How well do first-principles methods describe SnSe (Cmcm)?

Formation energy
- calculated, HSE06+D3: -0.495 eV/atom
- calculated, HSEsol: -0.436 eV/atom
- calculated, DFT-PBE: -0.426 eV/atom
- expt.: -94.5 kJ/mol, or -0.49 eV/atom (formation enthalpy, β, 298 K)